Q: What does r2SCAN ΔSCF on r2SCAN+rVV10 geometries give for a Si atom (bonded to 2 C and 2 N, and to O of the surface) of intact adsorbed SiMe2(NMe2)2 on bare hexagonal La₂O₃(0001) surface (surface concentration Γ = 0.83 nm⁻²) (remark: not checked against measurements)?
A: The initial-state part of the Si 2p3/2 shift (relative to Si bonded to 2 N and 2 C in gaseous SiMe2(NMe2)2) is 0.34 eV.

Task: estimate the r2SCAN ΔSCF on r2SCAN+rVV10 geometries result for a Si atom (in C4H12NSi; bonded to 2 H and N, and to N of the surface) of the adsorbed product of the step SiH2(NHtBu)2 → SiH2(NHtBu)* + NHtBu* on clean (100) surface of TiN (surface concentration Γ = 0.86 nm⁻²) (remark: not checked against measurements; the program warned about the relaxation's electronic state; the product may have lower forms).
Answer: initial-state part of the Si 2p3/2 shift (relative to Si bonded to 2 H and 2 N in gaseous SiH2(NHtBu)2, after adding the adsorbate-free surface's work function) 1.01 eV